At the r²SCAN+U level, monoclinic barium cobalt oxide (Ba<sub>2</sub>CoO<sub>3</sub>) in C2/c shows a mass per unit volume of 5.57 g/cm^3.